| compound | system | functional | remark | result |
|---|---|---|---|---|
| added argon atom in amorphous WN | strongest binding site per cell, averaged across cells | DFT (r2SCAN) | a most stable site has a host atom moved to another place, and a lower one may have been missed; a learned potential made the glass | distance from Ar to the nearest host atom 2.54 Å; coordination number of Ar 7.7 |
| bare amorphous Al2O3 | C atom (in CH3; bonded to 3 H, and to Al of the surface) of reacted GaMe3 (split into C2H6Ga (on O) and CH3 (on Al)), coverage 0.90 per nm² | HSE06 ΔSCF on r²SCAN+rVV10 geometries | not checked against measurements; one small patch, and a learned potential made the glass; other products may be lower | core-level C 1s binding-energy shift (relative to C bonded to 3 H and Ga in gaseous GaMe3) -0.75 eV |
| amorphous HfO2 with 6.7 OH/nm² | band of the Hf-O stretch of OH bonded to Hf and Mo (mixed with the skeletal bend at Mo bonded to Cl and four O; Hf-O stretch of O bonded to Hf and Mo; one mode per cell) at the reacting site after the step O-H* + MoO2Cl2 → O-MoO2Cl* + HCl, cell covering 1.2 square nanometres | r²SCAN+rVV10 | one small patch, and a learned potential made the glass; the product may have lower forms | mean length of the stretching bonds 2.214 Å; Cartesian force constant between the bond's two atoms (along the bond) 4.1 eV/Å² |
| hydroxylated β-Ga2O3(010) (5.8 terminal OH/nm², 5.8 bridging OH/nm²) | surface O atom (bonded to H and Ga, and to Zn of the adsorbate; 0.2 Å below the adsorbate-free surface's top heavy atom; one of 2 alike) beside the adsorbed product of the step O-H* + O-ZnEt* → (O)2Zn* + C2H6 (earlier: ZnEt2 binds at O-H and loses Et as C2H6), adsorbed at a surface density of 0.73 × 10¹⁴ per cm² | r²SCAN+rVV10 | the product may have lower forms | bond length O-H 0.96 Å; bond length O-Ga 1.96 Å; bond length O-Zn (to the adsorbate) 1.91 Å |